Computed values

La3Ru2In3 in C2/m, 99Ru Mössbauer parameters
functional: DFT (r2SCAN)
isomer shift (IS) at the Ru site relative to Ru metal: -0.35 mm/s
eQV_zz(Ru): 1.29 mm/s
principal component of the electric field gradient at the ruthenium site: 16.7 ×10²¹ V/m²
η of the EFG at Ru: 0.69

LaCo3O6 in C2/m
functional: r²SCAN+U
bulk modulus: 163 GPa

Mo2Ru5GaB2 in P4/mbm
functional: DFT (r2SCAN)
Ga quadrupolar coupling constant C_Q (absolute value): 9.98 MHz
highest-frequency Ga NQR line: 4.99 MHz
principal component of the electric field gradient at the boron site: 0.26 ×10²¹ V/m²
η of the EFG at B: 0.56
B quadrupolar coupling constant C_Q (absolute value): 0.257 MHz
highest-frequency B NQR line: 0.135 MHz

Sc2IrPdIn4 in Amm2
functional: DFT (r2SCAN)
Bader partial charge averaged over Sc sites: 1.58 e
Bader partial charge averaged over Ir sites: -1.80 e
Bader partial charge averaged over Pd sites: -1.35 e
Bader partial charge averaged over In sites: 0.00 e

CeRuH5 in Immm
functional: DFT (r2SCAN)
plasma frequency: 1.53 eV
v_F,rms: 1.19 ×10⁵ m/s
interconnect figure of merit ρλ: 53.1 ×10⁻¹⁶ Ω m²
ħω_p,min: 0.19 eV
ħω_p (max): 2.57 eV
electrical resistivity times electron mean free path (ρ·λ) for transport along the best axis: 23.0 ×10⁻¹⁶ Ω m²

C6H9F6NdO9 in P-1
functional: r²SCAN+rVV10
valence-band hole effective mass at an angle of 4° to the reciprocal axis a*: 14 m0
m_h at 2° to [001]: 24 m0

CeMn(PO4)2 in P-3m1
functional: r²SCAN+U
calculated minimum direct band gap: 0.25 eV

AmMg3P3 in P63/mmc
functional: DFT (r2SCAN)
Bader partial charge averaged over Am sites: 1.48 e
Bader partial charge averaged over Mg sites: 1.62 e
Bader partial charge averaged over P sites: -2.11 e

CaZnPb in P63/mmc
functional: DFT (r2SCAN)
atomic volume: 26 A^3/atom

SrAuGa2Al in Imm2
functional: DFT (r2SCAN)
reflection dip wavelength λ_dip: 440 nm
reflectivity at the dip: 52 %

TaVGeC in P63mc
functional: DFT (r2SCAN)
interband contribution to ε_2 at 3 eV: 16
interband contribution to ε_2 at 5 eV: 14

HfRh4Zn2Ga in P4/mmm
functional: DFT (r2SCAN)
Bader partial charge averaged over Hf sites: 1.75 e
Bader partial charge averaged over Rh sites: -0.77 e
Bader partial charge averaged over Zn sites: 0.37 e
Bader partial charge averaged over Ga sites: 0.58 e

SrPdPuO6 in P-31c
functional: DFT (r2SCAN)
conduction-band density-of-states effective mass: 24 m0
effective density of states in the conduction band at 300 K: 3e+21 cm^-3
E(next same-spin CB) − E(lowest CB): 0.00 eV
m_h: 44 m0
hole density-of-states effective mass: 18 m0
VB effective density of states at 300 K: 2e+21 cm^-3

BaLaAgSeS2 in Cmcm
functional: r²SCAN+rVV10
calculated band gap: 2.0 eV

Rb3InBr6 in P21/c
functional: r²SCAN + spin-orbit coupling
spin splitting of the valence band: 0.00 meV
coefficient α of the SOC-induced valence-band spin splitting: 0.00 eV Å
SOC-induced conduction-band spin splitting: 0.00 meV
CB spin-splitting coefficient α: 0.00 eV Å

HfCuGeAs in P4/nmm
functional: DFT (r2SCAN)
modulus of rigidity: 74.8 GPa
Young's modulus (Y): 188 GPa
Poisson's ratio ν: 0.26
ρ: 9.89 g cm⁻³
bulk modulus: 129 GPa
elastic anisotropy (universal index): 0.19

BaYb(CN2)Cl2 in Cm
functional: r²SCAN shifted to the HSE06 gap
optical absorption edge at 1 μm⁻¹ (direct transitions only): 2.93 eV
calculated energy difference ΔE (absorption onset minus band gap): 0.15 eV
optical absorption edge at 10 μm⁻¹ (direct transitions only): 3.20 eV
direct absorption coefficient at 589 nm: 0.00 per μm
ideal solar cell efficiency for a 0.5 μm thick absorber with direct absorption only: 5.3 %

SrIn3 in Cmcm
functional: DFT (r2SCAN)
electronic density of states at the Fermi level N(E_F): 0.44 per eV per atom

Y3Ag4Zn2 in C2/m
functional: DFT (r2SCAN)
energy width ΔE of the hyperbolic window: 0.00 eV
absorptive part ε_2 of the interband dielectric function averaged from 800 to 2500 nm: 44

ScMgCuAu in F-43m
functional: DFT (r2SCAN)
3d-projected electron count per Sc site in the occupied bands: 2.1
normalized first moment of the occupied Sc 3d projected density of states about E_F: -2.12 eV
3d-projected electron count per Cu site in the occupied bands: 9.8
normalized first moment of the occupied Cu 3d projected density of states about E_F: -3.02 eV
5d-projected electron count per Au site in the occupied bands: 9.6
normalized first moment of the occupied Au 5d projected density of states about E_F: -5.30 eV

Ti2SbSe2 in R-3m
functional: r²SCAN+rVV10
volume dependence of the magnetic moment, ∂ln m/∂ln V: 0.77
bulk modulus: 40.0 GPa

Y3FeAl3Si2 in P-62m
functional: DFT (r2SCAN)
magnetization M: 0.0 μB per atom

ordered BaSe1.5S0.5 in P1
functional: r²SCAN+rVV10
elastic constant C24: -1.4 GPa
elastic constant C25: -0.8 GPa
elastic constant C26: 3.0 GPa
elastic constant C34: -1.1 GPa
elastic constant C35: 0.3 GPa
elastic constant C36: -1.2 GPa

Y3Pt3Al8 in C2/m
functional: DFT (r2SCAN)
elastic constant C46: -13.0 GPa